Computed values

DFT (PBEsol) predicts that Ba2UAg2S5 (C2/m) has an elastic Debye temperature of 232.9 K.